Q: What does r2SCAN give for Au₄Pd₃La₂ (space group No. 69) (ε_biax = -2% in the (100) plane)?
A: The longest distance from La to its first shell of neighbours is 3.572 Å and the strain normal to the (100) plane is 1.772 %.